Crystal & System & Method & Remark & Change in s-orbital occupation in the atomic sphere relative to the same atom in the defect-free structure \\
\hline
amorphous In-Ga oxide (In:Ga = 1:2) & Ga atom (with a share of the trapped electrons; neighbours O at 1.84, 1.84 and 1.99 Å; nearest metal In at 2.54 Å; 4.52 Å from the defect) at interstitial H (charge -1; as a hydroxyl; nearest metals Ga at 2.5 Å, In at 2.7 Å, Ga at 3.1 Å, In at 3.2 Å and Ga at 3.2 Å) & DFT (r2SCAN) & a learned potential made the glass; the structure isn't a minimum in HSE06; metals trap two of the electrons, and in HSE06 such forms are almost never as stable as charge +1; includes a lasting rearrangement of the glass & 0.10 \\
amorphous InGaZnO_x (In/Ga/Zn molar ratio 2/3/1) & In atom (with a share of the trapped electrons; neighbours O at 2.14, 2.16, 2.17 and 2.28 Å; nearest metal In at 2.95 Å; 1.53 Å from the defect) at an O vacancy with one H 3.4 Å away (charge -1; as H on metal; the missing O was bonded to 2 In, 1 Ga and 1 Zn; the metals nearest to the vacant site are In at 1.5 Å, In at 1.8 Å, In at 2.6 Å, In at 2.8 Å and Ga at 3.4 Å) & DFT (r2SCAN) & a learned potential made the glass; metals trap two of the electrons, and in HSE06 such forms are almost never as stable as charge +1 & 0.09 \\
amorphous InGaZnO_x (In/Ga/Zn molar ratio 4/1/1) & Ga atom (with a share of the trapped electrons; neighbours O at 1.86, 1.91 and 1.96 Å; nearest metal In at 2.78 Å; 4.8 Å from the defect) at an O vacancy holding one H (charge -1; as H on metal; the missing O was bonded to 3 In; nearest metals In at 2.0 Å, In at 2.1 Å, In at 2.3 Å, In at 3.1 Å and In at 3.3 Å) & DFT (r2SCAN) & a learned potential made the glass; metals trap two of the electrons, and in HSE06 such forms are almost never as stable as charge +1; includes a lasting rearrangement of the glass & 0.13 \\
amorphous InGaZnO_x (In/Ga/Zn molar ratio 3/1/1) & Zn atom (with a share of the trapped electrons; neighbours O at 1.97, 2.00 and 2.04 Å; nearest metal In at 2.56 Å; 4.96 Å from the defect) at interstitial H (charge -1; as a hydroxyl; nearest metals Zn at 2.6 Å, In at 2.9 Å, In at 2.9 Å, Ga at 3.0 Å and In at 3.1 Å) & DFT (r2SCAN) & a learned potential made the glass; it may ionize in a larger cell; metals trap two of the electrons, and in HSE06 such forms are almost never as stable as charge +1 & 0.06 \\
amorphous In-Ga-Zn oxide (In:Ga:Zn = 3:2:1) & Ga atom (with a share of the trapped electrons; neighbours O at 1.88, 1.92, 1.93 and 2.19 Å; nearest metal In at 2.85 Å; 1.76 Å from the defect) at an O vacancy holding one H (charge -1; as H on metal; the missing O was bonded to 1 In, 1 Ga and 1 Zn; nearest metals In at 1.7 Å, Ga at 1.8 Å, Ga at 2.7 Å, Ga at 3.1 Å and In at 3.7 Å) & DFT (r2SCAN) & a learned potential made the glass; metals trap two of the electrons, and in HSE06 such forms are almost never as stable as charge +1; includes a lasting rearrangement of the glass & 0.05 \\
amorphous oxide of In and Zn in the atomic ratio 1:1 & In atom (with a share of the trapped electrons; neighbours O at 2.15, 2.28, 2.28 and 2.30 Å; nearest metal In at 2.96 Å; 5.11 Å from the defect) at interstitial H (charge -1; as a hydroxyl; nearest metals Zn at 2.6 Å, Zn at 2.6 Å, In at 2.7 Å, In at 2.7 Å and Zn at 3.0 Å) & DFT (r2SCAN) & a learned potential made the glass; it may ionize in a larger cell; metals trap two of the electrons, and in HSE06 such forms are almost never as stable as charge +1; includes a lasting rearrangement of the glass & 0.09 \\
amorphous oxide of Ga and Zn in the atomic ratio 5:1 & Ga atom (with a share of the trapped electrons; neighbours O at 1.86, 1.87 and 1.94 Å; nearest metal Ga at 2.41 Å; 3.94 Å from the defect) at interstitial H (charge -1; as a hydroxyl; nearest metals Ga at 2.4 Å, Ga at 2.5 Å, Ga at 2.6 Å, Ga at 3.1 Å and Ga at 3.2 Å) & DFT (r2SCAN) & a learned potential made the glass; metals trap two of the electrons; includes a lasting rearrangement of the glass & 0.09 \\
amorphous oxide of Ga and Zn in the atomic ratio 1:5 & Ga atom (with a share of the trapped electrons; neighbours O at 1.89, 1.91 and 1.92 Å; nearest metal Zn at 2.68 Å; 1.46 Å from the defect) at an O vacancy (charge 0; the missing O was bonded to 1 Ga and 2 Zn; nearest metals Ga at 1.5 Å, Zn at 1.5 Å, Zn at 1.8 Å, Ga at 3.1 Å and Zn at 3.2 Å) & DFT (r2SCAN) & a learned potential made the glass & 0.07 \\
amorphous oxide of In and Zn in the atomic ratio 1:5 & Zn atom (with a share of the trapped electrons; neighbours O at 1.91, 1.96 and 2.37 Å; nearest metal Zn at 2.43 Å; 1.7 Å from the defect) at an O vacancy (charge 0; the missing O was bonded to 4 Zn; nearest metals Zn at 1.6 Å, Zn at 1.7 Å, Zn at 1.8 Å, Zn at 2.5 Å and In at 3.0 Å) & DFT (r2SCAN) & a learned potential made the glass; it may ionize in a larger cell & 0.07 \\
amorphous oxide of In and Zn in the atomic ratio 1:2 & In atom (with a share of the trapped electrons; neighbours O at 2.14, 2.15, 2.19 and 2.43 Å; nearest metal Zn at 2.61 Å; 1.64 Å from the defect) at an O vacancy (charge 0; the missing O was bonded to 1 In and 3 Zn; nearest metals Zn at 1.6 Å, In at 1.6 Å, Zn at 2.2 Å, Zn at 2.8 Å and In at 3.3 Å) & DFT (r2SCAN) & a learned potential made the glass; it may ionize in a larger cell & 0.11 \\
amorphous oxide of In and Ga in the atomic ratio 2:1 & In atom (with a share of the trapped electrons; neighbours O at 2.21, 2.25, 2.31, 2.35 and 2.40 Å; nearest metal In at 2.84 Å; 5.91 Å from the defect) at interstitial H (charge -1; as a hydroxyl; nearest metals In at 2.5 Å, In at 2.6 Å, In at 2.7 Å, Ga at 2.8 Å and Ga at 3.1 Å) & DFT (r2SCAN) & a learned potential made the glass; metals trap two of the electrons, and in HSE06 such forms are almost never as stable as charge +1; includes a lasting rearrangement of the glass & 0.11 \\
amorphous In-Ga oxide (In:Ga = 3:1) & In atom (with a share of the trapped electrons; neighbours O at 2.03, 2.15, 2.21, 2.34 and 2.48 Å; nearest metal In at 2.91 Å; 2.78 Å from the defect) at interstitial H (charge -1; as a hydroxyl; nearest metals In at 2.4 Å, In at 2.6 Å, In at 2.8 Å, In at 2.8 Å and In at 3.5 Å) & DFT (r2SCAN) & a learned potential made the glass; it may ionize in a larger cell; metals trap two of the electrons, and in HSE06 such forms are almost never as stable as charge +1; includes a lasting rearrangement of the glass & 0.07 \\
amorphous oxide of In and Ga in the atomic ratio 1:5 & Ga atom (with a share of the trapped electrons; neighbours O at 1.88, 1.91 and 1.93 Å; nearest metal In at 2.66 Å; 1.38 Å from the defect) at an O vacancy (charge 0; the missing O was bonded to 1 In and 2 Ga; nearest metals Ga at 1.4 Å, In at 2.0 Å, Ga at 2.7 Å, Ga at 2.9 Å and Ga at 3.3 Å) & DFT (r2SCAN) & a learned potential made the glass & 0.12 \\
non-crystalline Ga2O3 & Ga atom (with a share of the trapped electrons; neighbours O at 1.85, 1.90 and 1.93 Å; nearest metal Ga at 2.47 Å; 3.62 Å from the defect) at interstitial H (charge -1; as a hydroxyl; nearest metals Ga at 2.4 Å, Ga at 2.4 Å, Ga at 2.6 Å, Ga at 2.6 Å and Ga at 2.6 Å) & DFT (r2SCAN) & a learned potential made the glass; metals trap two of the electrons; includes a lasting rearrangement of the glass & 0.09 \\
low-density non-crystalline InGaZnO4 (mass density 5.24 g/cm³) & In atom (with a share of the trapped electrons; neighbours O at 2.12, 2.12, 2.16 and 2.50 Å; nearest metal Zn at 2.69 Å; 1.7 Å from the defect) at an O vacancy with one H 2.5 Å away (charge -1; as H on metal; the missing O was bonded to 2 In and 2 Zn; the metals nearest to the vacant site are In at 1.7 Å, Zn at 1.8 Å, In at 2.1 Å, Zn at 2.3 Å and Ga at 3.4 Å) & DFT (r2SCAN) & a learned potential made the glass; it may ionize in a larger cell; metals trap two of the electrons, and in HSE06 such forms are almost never as stable as charge +1 & 0.13 \\
amorphous InGaZnO_x (In/Ga/Zn molar ratio 1/4/1) & In atom (with a share of the trapped electrons; neighbours O at 2.19, 2.22, 2.23, 2.37 and 2.49 Å; nearest metal Zn at 2.61 Å; 3.01 Å from the defect) at interstitial H (charge -1; as a hydroxyl; nearest metals Ga at 2.2 Å, Ga at 2.7 Å, Ga at 2.7 Å, Ga at 2.8 Å and In at 3.0 Å) & DFT (r2SCAN) & a learned potential made the glass; metals trap two of the electrons, and in HSE06 such forms are almost never as stable as charge +1; includes a lasting rearrangement of the glass & 0.14 \\
amorphous InGaZnO_x (In/Ga/Zn molar ratio 10/1/1) & Ga atom (with a share of the trapped electrons; neighbours O at 1.89, 1.94, 1.98 and 2.06 Å; nearest metal In at 2.71 Å; 2.72 Å from the defect) at an O vacancy holding one H (charge -1; as H on metal; the missing O was bonded to 4 In; nearest metals In at 2.0 Å, In at 2.5 Å, In at 2.5 Å, Ga at 2.7 Å and In at 3.2 Å) & DFT (r2SCAN) & a learned potential made the glass; it may ionize in a larger cell; metals trap two of the electrons, and in HSE06 such forms are almost never as stable as charge +1; includes a lasting rearrangement of the glass & 0.06 \\
amorphous oxide of In and Zn in the atomic ratio 2:1 & In atom (with a share of the trapped electrons; neighbours O at 2.14, 2.19, 2.24 and 2.38 Å; nearest metal Zn at 2.84 Å; 1.81 Å from the defect) at an O vacancy holding one H (charge -1; as H on metal; the missing O was bonded to 2 In and 2 Zn; nearest metals Zn at 1.8 Å, In at 1.8 Å, Zn at 2.3 Å, In at 2.3 Å and Zn at 3.3 Å) & DFT (r2SCAN) & a learned potential made the glass; the structure isn't a minimum in HSE06; it may ionize in a larger cell; metals trap two of the electrons, and in HSE06 such forms are almost never as stable as charge +1 & 0.13 \\
amorphous InGaZnO_x (In/Ga/Zn molar ratio 1/1/2) & In atom (with a share of the trapped electrons; neighbours O at 2.14, 2.24, 2.25 and 2.50 Å; nearest metal Zn at 2.92 Å; 3.23 Å from the defect) at interstitial H (charge -1; as a hydroxyl; nearest metals Zn at 2.4 Å, Zn at 2.5 Å, Zn at 2.5 Å, Ga at 2.5 Å and Zn at 2.9 Å) & DFT (r2SCAN) & a learned potential made the glass; it may ionize in a larger cell; metals trap two of the electrons, and in HSE06 such forms are almost never as stable as charge +1 & 0.21 \\
amorphous InGaZnO_x (In/Ga/Zn molar ratio 2/1/3) & Ga atom (with a share of the trapped electrons; neighbours O at 1.85, 1.95 and 1.98 Å; nearest metal In at 2.66 Å; 2.41 Å from the defect) at interstitial H (charge -1; as a hydroxyl; nearest metals Zn at 2.4 Å, Ga at 2.4 Å, In at 2.6 Å, In at 2.8 Å and Zn at 3.0 Å) & DFT (r2SCAN) & a learned potential made the glass; metals trap two of the electrons, and in HSE06 such forms are almost never as stable as charge +1 & 0.13 \\
amorphous oxide of Ga and Zn in the atomic ratio 2:1 & Ga atom (with a share of the trapped electrons; neighbours O at 1.87, 1.90 and 1.93 Å; nearest metal Ga at 2.46 Å; 3.48 Å from the defect) at an O vacancy holding one H (charge -1; as H on metal; the missing O was bonded to 2 Ga and 1 Zn; nearest metals Ga at 1.6 Å, Zn at 1.8 Å, Ga at 3.1 Å, Zn at 3.4 Å and Ga at 3.5 Å) & DFT (r2SCAN) & a learned potential made the glass; metals trap two of the electrons & 0.13 \\